Calculated properties

initially bare Ta(110), after adsorbing 13.0 O per nm², removal of one surface atom as Ta(g), 0.92 nm² cell
functional: rev-vdW-DF2//r2SCAN+rVV10
remark: not checked against measurements; an upper bound
removal energy (at the easiest site found, with any ligands taken from the surface): 8.28 eV